| compound | space group | system | theory | remark | result |
|---|---|---|---|---|---|
| second intermediate in the aqueous cleavage of the Si-N bond of Si(NHSiH3)2(NH2)-NHSiH3 (a cluster model of silicon nitride) by acid hydrolysis with H3O⁺ | - | 3 further explicit waters, etchant at 1 mol/L, associative path; at this point: adduct | ωB97M-V/SMD//B3LYP-D4 | - | Wiberg bond index of the Si–N bond to the leaving group 0.66; IAO atomic charge at the Si centre 1.71 e; IAO atomic charge on the departing N atom -1.11 e; bond order (Wiberg) of the new Si–O linkage 0.59 |
| sapphire (Al2O3) | - | substitutional W on the Al site, +3 charge state, 1 × 10²⁰ defects per cm³, excluding scattering by free carriers, isotropic average | PBEsol (partly with r2SCAN force constants) + T-matrix and Boltzmann transport | the same calculation in r2SCAN missed its lab check on dopants that give free carriers; the defect's scattering is probably a little low | LTC at 300 K with a 20 nm boundary MFP 9.42 W/mK; LTC at 300 K with a 100 nm boundary MFP 13.5 W/mK; LTC at 300 K with a 1000 nm boundary MFP 18.2 W/mK |
| bixbyite In2O3 | Ia-3 | Sc on In's site, charge +1, spin 1/2, on the In site with 6 O at a mean 2.19 Å, about C1 symmetry, nucleus: In with 6 O at 2.12 to 2.21 Å, 2.21 Å from the atom with the most spin | r2SCAN on HSE06 geometries | - | ¹¹⁵In nuclear quadrupole coupling constant -92.8 MHz; Voronoi spin population of the atom -0.008 electrons |
| bare molybdenum(110) | - | Mo(CO)6 adsorbed on a full inhibitor layer of 1,3-dimethylimidazol-2-ylidene (bound by IMe → C5H7N2* + ½ H2; 2.6 per nm²), A = 1.54 nm², P = 10 Pa | transition-state theory on r2SCAN+rVV10 | not checked against measurements; the adsorbed precursor has a lower state, perhaps behind a barrier; with estimated vibrations | log₁₀ of the equilibrium fractional surface coverage of the undissociated molecule at 250 °C, reactions excluded -7.8 |